Computed values

We ran r2SCAN on cadmium monoantimonide (010) in #61 (8.3 Å film) and found that its surface energy σ is 0.40 J/m^2.
We ran rigid-ion Morse (force field) on the (001) surface of LiFeO2 in I41/amd (4.1 Å film) and found that its surface energy σ is 2.18 J/m^2.
We ran PBEsol on Al2NP (11-20) in #160 (6.9 Å film) and found that its surface energy σ is 0.58 J/m^2.
When the (100) surface of InAl2PAs2 in Imm2 (8.2 Å film) is calculated with PBE+D4 (remark: doubtful: it includes the strain energy of another functional's geometry), the surface energy σ is 0.87 J/m^2.
When ordered Sn0.5Si0.5O2 (100) in #82 (5.3 Å film) is calculated with r2SCAN, the surface energy σ is 0.66 J/m^2.
We ran r2SCAN+D3(BJ) on B3 aluminium antimonide (110) (11.0 Å film) and found that its surface energy σ is 0.79 J/m^2.
When cubic plumbous fluoride (111) (13.6 Å film) is calculated with optB88-vdW, the surface energy σ is 0.38 J/m^2.
When β-copper(I) gallium oxide (100) (13.3 Å film) is calculated with MACE-MPA-0 (machine-learned potential), the surface energy σ is 0.66 J/m^2.
We ran LDA on iron dichloride (100) in #136 (5.9 Å film) (remark: not the ground state) and found that its surface energy σ is 0.34 J/m^2.
We ran LDA on MnFe (110) in #123 (6.9 Å film) (remark: doubtful) and found that its surface energy σ is 4.17 J/m^2.
We ran PBEsol on the (11-20) surface of B2NP in R3m (5.8 Å film) and found that its surface energy σ is 0.21 J/m^2.
When the (100) surface of NiZnAl4 in I422 (9.1 Å film) is calculated with LDA (remark: doubtful: it includes the strain energy of another functional's geometry), the surface energy σ is 1.31 J/m^2.
We ran PBE on the (110) surface of zinc-blende CdTe in F-43m (9.2 Å film) (remark: doubtful: it includes the strain energy of another functional's geometry) and found that its surface energy σ is 0.18 J/m^2.
When half-Heusler LiCdAs (110) (6.7 Å film) is calculated with PET-MAD-S 1.6 (machine-learned potential), the surface energy σ is 0.62 J/m^2.
We ran PBEsol on ordered Sn1.5Ge0.5C (11-20) in #156 (7.6 Å film) and found that its surface energy σ is 0.87 J/m^2.
We ran PBE on orthorhombic manganese monophosphide (001) in #62 (5.8 Å film) and found that its surface energy σ is 1.95 J/m^2.